CuFe2(PO4)3 (P-1, #2), gap: HSE06, wavelength: 193, period: 100, width: 30, height: 150 / Meep, on r2SCAN+U with the gap of HSE06 / wire-grid polarizer extinction ratio at 193 nm 3.9 dB / wire-grid polarizer transmittance at 193 nm 59 %
V4Zn5 intermetallic (I4/mmm, #139) / Meep, on r2SCAN / wire-grid polarizer extinction ratio at 193 nm 17.1 dB / wire-grid polarizer transmittance at 193 nm 34 %
Zr2PdSb3 (zirconium palladium antimonide) (P-4m2, #115) / Meep, on r2SCAN+rVV10 / wire-grid polarizer extinction ratio at 193 nm 17.8 dB / wire-grid polarizer transmittance at 193 nm 30 %
Ti2In2N (titanium indium nitride) (R-3m, #166) / Meep, on r2SCAN / wire-grid polarizer extinction ratio at 193 nm 14.2 dB / wire-grid polarizer transmittance at 193 nm 28 %
CrV2Te4 (chromium vanadium telluride) (Cm, #8), gap: HSE06, wavelength: 193, period: 100, width: 30, height: 150 / an index that was given by hand (remark: with an index that was given by hand) / wire-grid polarizer extinction ratio at 193 nm 16.4 dB / wire-grid polarizer transmittance at 193 nm 28 % / film n at 193 nm 1.38 / imaginary refractive index k of the film at 193 nm 1.92
Bi2O2Te (I4/mmm) / Meep, on r2SCAN with the gap of HSE06 / wire-grid polarizer extinction ratio at 193 nm 15.3 dB / wire-grid polarizer transmittance at 193 nm 28 %
CaMnO2Cl (C2/m, #12) / Meep, on r2SCAN with the gap of HSE06 / wire-grid polarizer extinction ratio at 193 nm 12.9 dB / wire-grid polarizer transmittance at 193 nm 48 %
Cu3ZnV4O14 (copper zinc vanadium oxide) (P1, #1) / Meep, on r2SCAN+U with the gap of HSE06 / wire-grid polarizer extinction ratio at 193 nm 39.6 dB / wire-grid polarizer transmittance at 193 nm 28 %
MoTe4Br (P-1, #2) / Meep, on r2SCAN+rVV10 with the gap of HSE06 / wire-grid polarizer extinction ratio at 193 nm 17.7 dB / wire-grid polarizer transmittance at 193 nm 26 %
La6Al11TaO28 (lanthanum aluminum tantalum oxide) (C2, #5), gap: G0W0, wavelength: 193, period: 100, width: 30, height: 150 / Meep, on r2SCAN with the gap of G₀W₀@r2SCAN / wire-grid polarizer extinction ratio at 193 nm -0.1 dB / wire-grid polarizer transmittance at 193 nm 96 %
Fe6Ge5 (C2/m) / Meep, on r2SCAN / wire-grid polarizer extinction ratio at 193 nm 22.6 dB / wire-grid polarizer transmittance at 193 nm 35 %
GaTiTaO6 (P42nm) / Meep, on r2SCAN with the gap of HSE06 / wire-grid polarizer extinction ratio at 193 nm 31.5 dB / wire-grid polarizer transmittance at 193 nm 28 %